DFT results

We ran r2SCAN+rVV10 on rhombohedral graphite (C) (R-3m) and found that its elastic constant C11 is 1104 GPa, its elastic constant C12 is 189 GPa, its elastic constant C13 is -4.6 GPa, its elastic constant C33 is 40.7 GPa, its elastic constant C44 is 5.0 GPa and its elastic constant C14 is 1.6 GPa.

We ran r2SCAN shifted to the HSE06 gap on MgZn3(CO3)4 (R-3) and found that its lowest photon energy with direct absorption coefficient α_dir ≥ 1 μm⁻¹ is 7.03 eV, its calculated blueshift of the absorption onset from the bandgap is 1.05 eV, its lowest photon energy with direct absorption coefficient α_dir ≥ 10 μm⁻¹ is 7.37 eV, its α_dir(589 nm) is 0.00 per μm and its ideal PCE at 0.5 μm absorber thickness (direct transitions only) is 0.0 %.

When UCu2P2 (P-3m1) is calculated with r²SCAN, the Im ε_inter at ħω = 0.5 eV is 22, the Im ε_inter at ħω = 0.75 eV is 15, the Im ε_inter at ħω = 1 eV is 11, the Im ε_inter at ħω = 1.25 eV is 15, the Im ε_inter at ħω = 1.5 eV is 20 and the Im ε_inter at ħω = 2 eV is 17.

We ran r²SCAN on TlBi2O4Cl (P4/mmm) and found that its closest Bi–O contact distance is 2.22 angstrom, its closest Tl–O contact distance is 2.38 angstrom and its closest Bi–Cl contact distance is 3.39 angstrom.

We ran r²SCAN on yttrium nickel borocarbide (I4/mmm) and found that its L* (CIELAB colour) is 76, its a* is 4, its yellowness (b*) is -2 and its C* (CIELAB color) is 4.

When Dy3CuSnSe7 (P63) is calculated with r²SCAN (remark: 4f levels left out), the calculated E_gap is 1.35 eV.

We ran r²SCAN on La12Rh6Bi (Im-3) and found that its mass density is 7.31 g cm⁻³.

When MgSnAsP (I212121) is calculated with r2SCAN+rVV10, the arsenic electric field gradient (Vzz) is -21.4 ×10²¹ V/m², the EFG asymmetry (As) is 0.67, the As quadrupolar coupling magnitude is 161 MHz, the frequency of the uppermost As NQR line is 86.2 MHz, the phosphorus electric field gradient (Vzz) is -8.49 ×10²¹ V/m² and the EFG asymmetry (P) is 0.75.

When SrAg2SiF8 (P2/m) is calculated with r²SCAN, the 4d-projected electron count per Ag site in the occupied bands is 9.9, the Ag 4d-band center vs. VBM (occupied states) is -1.06 eV, the 3p-projected electron count per Si site in the occupied bands is 0.6, the Si 3p-band center vs. VBM (occupied states) is -6.97 eV, the 2p-projected electron count per F site in the occupied bands is 5.7 and the F 2p-band center vs. VBM (occupied states) is -4.37 eV.

We ran r²SCAN on BaAu4Al8Ge (P4mm) and found that its bulk elastic modulus is 91 GPa.

We ran r²SCAN on In4Ga3Sn (Pc) and found that its avg. Bader charge (In) is 0.15 e, its avg. Bader charge (Ga) is -0.16 e and its avg. Bader charge (Sn) is -0.14 e.

When HfTiCSe (P-3m1) is calculated with r²SCAN, the DOS at the Fermi level is 0.17 per eV per atom.

We ran r²SCAN on HfFeB3 (Cmcm) and found that its maximum integrated spin magnetization within an atomic sphere is 2.14 Bohr magnetons.

When Ba2AuZn3Ga4 (P-4m2) is calculated with r²SCAN, the DOS at the Fermi level is 0.47 per eV per atom.

When Mg4Pt3Au (P4/mmm) is calculated with r²SCAN, the L* (CIELAB colour) is 86, the a* is 1, the yellowness (b*) is 2 and the C* (CIELAB color) is 2.

When orthorhombic CuGeO3 (Pmma) is calculated with r2SCAN+rVV10, the avg. Bader charge (Cu) is 1.25 e, the avg. Bader charge (Ge) is 2.46 e and the avg. Bader charge (O) is -1.24 e.